Computed values

We ran WC on trigonal VMoS3Se (P3m1) (-3.6% equibiaxial strain in (0001)) and found that its net magnetization is 0.00 μ_B/atom. When monoclinic ordered In0.4Ga0.4Al0.2As (Cm) (uniaxial strain ε = +1.5% along [001]) is calculated with MACE-MPA-0 (machine-learned potential), the cell volume per atom is 26.0 Å³ per atom. When monoclinic ordered In0.25Ga0.5Al0.25Sb (Pm) is calculated with r2SCAN, the conduction-band effective mass is 0.04 m0. We ran PBE on rhombohedral NbTaAgLiO6 (R3) and found that its cell volume per atom is 12.0 Å³ per atom. We ran LDA on orthorhombic ordered Sc0.4In0.4Al0.2N (Imm2) and found that its calculated minimum direct energy gap is 1.317 eV. We ran PET-MAD-S 1.6 (machine-learned potential) on Ge3Si (P63mc) (+1.5% shear strain between [0001] and [1-100]) and found that its lowest ω_opt(Γ) (< 0 if imaginary) is 52.41 cm^-1. When monoclinic Cu4LaCaGe4 (C2/m) is calculated with r2SCAN (remark: doubtful: it includes the strain energy of another functional's geometry), the formation energy per atom is -0.50 eV/atom. We ran SevenNet-0 (machine-learned potential) on monoclinic BiBaO3 (C2/m) ([010], [001] shear strain component = +6.75%) and found that its ΔE vs. the undeformed cell is 11.72 meV per atom and its shear stress τ is 3.234 GPa.